Computed values

r2SCAN with half a core hole gives an O atom (neighbours Ga at 1.80 Å (which has 4 O), Zn at 1.87 Å (4 O), In at 2.20 Å (6 O); 3.53 Å from the defect) at an O vacancy (charge 0; the missing O was bonded to 1 Ga and 2 Zn; nearest metals Zn at 1.8 Å, Zn at 2.4 Å, Ga at 3.5 Å, Zn at 3.6 Å and Zn at 3.6 Å) in amorphous form of InGaZnO4 (remark: such values missed their lab check; a learned potential made the glass; it may ionize in a larger cell; includes a lasting rearrangement of the glass) a defect-induced shift of the same atom's O K-edge onset of -0.37 eV and an O K-edge XAS centroid shift vs. the same atom in the defect-free structure of 0.25 eV.